## adsorbate-free monoclinic HfO2(001) surface, ordered monolayer of the alcohol C8H18O (R-OH → RO* + H*, R = octyl, H* on a surface anion), 2-molecule cell, 2.53 molecules/nm²
rev-vdW-DF2 results
remark: this kind of calculation missed its lab check; such tilts were far too large
mean θ_tilt (tail axis to surface normal): 63.5 °

## (100) face of bare copper, ordered monolayer of the amine C8H19N (R-NH2 → RNH2*, R = octyl), 2-molecule cell, 4.51 molecules/nm²
rev-vdW-DF2 results
remark: this kind of calculation missed its lab check; such tilts were far too large; not every molecule is bonded to the surface
mean θ_tilt (tail axis to surface normal): 34.5 °

## hydroxylated α-Al2O3(0001) slab with 15.3 bridging OH per nm² of surface, ordered monolayer of the silanetriol C11H26O4Si (O-H* + R-Si(OH)3 → O-Si(OH)2R* + H2O, R = 11-hydroxyundecyl), 2-molecule cell, 3.41 molecules/nm²
rev-vdW-DF2 results
remark: this kind of calculation missed its lab check; such tilts were far too large; the silanes aren't cross-linked
mean θ_tilt (tail axis to surface normal): 49 °